First-principles data

With vdW-DF3-opt2, we obtain for Sc6InGa2S3 [C2/m] a V/N of 19.4 Å³ per atom.